{"compound": "amorphous InGaZnO_x (In/Ga/Zn molar ratio 3/2/1)", "system": "O atom (neighbours Ga at 1.83 Å (which has 4 O), In at 2.18 Å (5 O), In at 2.21 Å (5 O); 2.43 Å from the defect) at interstitial H (charge -1; as H on metal; nearest metals Ga at 1.6 Å, In at 2.5 Å, In at 2.7 Å, Ga at 3.2 Å and Ga at 3.3 Å)", "method": "DFT-r2SCAN", "remark": "such values missed their lab check; a learned potential made the glass; usually not the lowest form at this charge; includes a lasting rearrangement of the glass", "electric quadrupole coupling constant C_Q of the O-17 nucleus [MHz]": 6.87, "quadrupolar asymmetry parameter ηQ": 0.29}